Simulation summary

HfVN₂ (Ama2) by DFT (r2SCAN) (remark: doubtful: it includes the strain energy of another functional's geometry) -> configurational energy (P-6m2 ordering taken as zero) -90.16 meV/atom
BiSb (P6₃mc) by DFT-PBE -> average Fermi velocity 3.481 10⁵ m/s
1T-HfS₂ by GW (G₀W₀@PBE) -> theoretical band gap Eg 1.7 eV [expt.: band gap 1.96 eV (indirect)]
fcc CrH₂ by DFT-PBE (remark: not the ground state; without LO-TO splitting) -> highest optical phonon frequency at Γ 1357 cm-1